First-principles data

Formula, Symmetry, Case, Functional, Remark, Result
Sn2GeSi, R3m, "neutral Si-on-Ge antisite, 28-atom cell", PBE, -, calculated energy of the lowest unoccupied state relative to the highest occupied state 0.000 eV
sodium arsenide Na3As, P6_3/mmc, -, PBEsol, -, calculated energy of the lowest unoccupied state relative to the highest occupied state 0.127 eV
rocksalt InN, -, "neutral missing indium atom, 32-atom supercell", r2SCAN, -, calculated energy of the lowest unoccupied state relative to the highest occupied state 0.000 eV
SrMg2Bi2 intermetallic, P-3m1, "neutral magnesium self-interstitial, 30-atom supercell", PBE+D3, -, calculated energy of the lowest unoccupied state relative to the highest occupied state 0.000 eV
Zn2Cd2S3Te, P3m1, "indium at the zinc position (next to 4 S), 12.5% In substitution", PBE+D3(BJ), -, calculated energy of the lowest unoccupied state relative to the highest occupied state 0.000 eV
Cd2SeTe, P3m1, "neutral selenium-on-cadmium antisite (next to 1 Se and 3 Te), 36-atom supercell", PBEsol, -, calculated energy of the lowest unoccupied state relative to the highest occupied state 0.192 eV
SnGeTe2, R3m, "antimony at the germanium position (site 1 of 2), 1 out of 8", PBEsol, -, calculated energy of the lowest unoccupied state relative to the highest occupied state 0.000 eV
AlGa2P2Sb, P3m1, "neutral missing antimony atom, 24-atom supercell", HSE06, "doubtful: the moment doesn't fit the electron count, so bands are partly filled on this k-mesh", calculated energy of the lowest unoccupied state relative to the highest occupied state 0.000 eV; total magnetization of the cell 0.500 Bohr magnetons; maximum atom-resolved spin moment 0.079 Bohr magnetons